Formula & Space group & Case & Method & Result & lab value \\
\hline
Ta5Ru & C2/m & (201) surface & r2SCAN & workfunction 4.08 eV & - \\
CdAsP & I212121 & - & HSE06 & calculated min. direct gap 1.79 eV & - \\
CuAgAu$_{2}$(102) slab & P4/mmm & - & r2SCAN & surface energy 1.01 J/m^2 & - \\
kawazulite (Bi$_{2}$Te$_{2}$Se) & - & carbon in an interstitial position ($\mathrm{C_{i}}$) & the study of a defect (r²SCAN+rVV10, against HSE06's band edges) & ΔE$_{f}$ of the defect at midgap under optimal growth conditions for its formation 4.48 eV; formation energy of the interstitial with the Fermi level at midgap, referenced to the pure element 4.48 eV & - \\
In$_{3}$S$_{4}$(0001) slab & R-3m & - & r²SCAN+rVV10 & surface energy 0.14 J/m^2 & - \\
Hf$_{3}$Ta$_{2}$Ge$_{3}$ & P6$_{3}$/mcm & - & r2SCAN & mass density 12.89 g/cm3; formation energy ΔE$_{cp}$ relative to the most competing phases 16 meV atom⁻¹; cohesive energy 6.51 eV per atom; total DOS at the Fermi energy 0.51 per eV per atom & - \\
Ba$_{3}$Rh$_{4}$Zn$_{4}$ & I-43m & - & r2SCAN & magnetic moment 0.00 Bohr magnetons per atom & - \\
columbite MnNb$_{2}$O$_{6}$ & - & - & HSE06 & calculated min. direct gap 3.88 eV; mass density 5.28 g/cm3; formation energy ΔE$_{cp}$ relative to the most competing phases -44 meV atom⁻¹ & density 5.26 g/cm³ (columbite, pycnometry) \\
Cu$_{3}$MnTe$_{4}$ & P-43m & - & r²SCAN+rVV10 & mass density 6.59 g/cm3; formation energy ΔE$_{cp}$ relative to the most competing phases 29 meV atom⁻¹; cohesive energy 3.41 eV per atom; total DOS at the Fermi energy 0.52 per eV per atom & - \\
Y$_{3}$GeN$_{2}$ & P6$_{3}$/mmc & - & r2SCAN & elongation of the crystal's equilibrium form 1.58; degree of flatness of the equilibrium particle shape 1; percentage of total facet area from the dominant form in the equilibrium morphology 53 %; ⟨γ⟩_Wulff 1.32 J/m^2; formation energy of a 5-nanometer particle -1.335 eV per atom; particle sphericity from the Wulff construction 0.91 & - \\
Tl$_{2}$Mn$_{3}$F$_{8}$(100) slab & Cmmm & - & r²SCAN+U & VBM depth below vacuum 5.30 eV & - \\
Sm3Ir4Si4 & Immm & - & r2SCAN & formation enthalpy -1.12 eV per atom & - \\